DFT results

## monoclinic β-Ga₂O₃ (C2/m) with 1.67% of the Ga atoms replaced by Zr (6.3×10²⁰ cm⁻³), periodic array of neutral dopants, site beside 6 O, at the undoped r2SCAN lattice, no spin-orbit coupling
DFT (r2SCAN) results
remark: not checked against measurements
avg. energy of the Zr d level in the CB (vs. VBM): 5.08 eV
energy above the valence band edge of the bottom of the conduction-band Zr d level: 4.80 eV
E_max(Zr d level in CB) − E_v: 5.40 eV
filling factor of the Zr d level inside the conduction band (CB): 0.0 %
weight on the Zr site of the Zr d level in the CB: 66 %